Calculated properties

Crystal; System; Functional; Remark; ¹⁷O quadrupole coupling constant (C_Q) [MHz]; EFG tensor asymmetry
amorphous InGaZnO4 (cooled at 3 K/ps); "O atom (bonded to 1 In and 3 Zn; 3.76 Å from the defect) at interstitial H (charge -1; as a hydroxyl; nearest metals Ga at 2.4 Å, Ga at 2.5 Å, Zn at 2.5 Å, Ga at 2.8 Å and In at 2.8 Å)"; r2SCAN; "such values missed their lab check; a learned potential made the glass; the structure isn't a minimum in HSE06; metals trap two of the electrons, and in HSE06 such forms are almost never as stable as charge +1; includes a lasting rearrangement of the glass"; -2.52; 0.18